Computed values

Formula & Symmetry & System & Functional & Result \\
\hline
CaCuAsF & P4/nmm & on the lattice of SrCuAsF & DFT (PBEsol) & electronic density of states near the Fermi level (within about 0.2 eV) 0.419 states/eV per atom \\
Sr2Pt4AgP3 & P-4m2 & - & r2SCAN meta-GGA & D_calc 10.23 g cm⁻³; average nearest-neighbor distance 2.585 Å; unit cell dimension a 4.366 Å; length of lattice vector c 9.841 Å; mean radius of the first coordination shell around the phosphorus site 2.494 Å \\
CaPdCl4 & I4/mcm & on the lattice of CaCuCl4 & PBEsol+DMFT & largest lasting magnetic moment of any d shell in the paramagnetic regime 0.042 Bohr magnetons; largest instantaneous d-electron local moment 0.805 Bohr magnetons \\
LaLi2BiS4 & P2/m & - & HSE06 hybrid DFT & calculated Eg (direct) 2.998 eV \\